Calculated properties

- AlB2-type TaB2 [P6/mmm]: MACE-MPA-0 (machine-learned potential) formation energy -0.67 eV per atom; vs lab value: formation enthalpy = -209.3 kJ/mol (298 K)
- NiWSi [Amm2]: DFT-PBE lattice constant a 7.670 Å, lattice constant b 4.846 Å, lattice constant c 8.096 Å, density 11.95 g/cm³, mean distance to the nearest neighbour 2.431 Å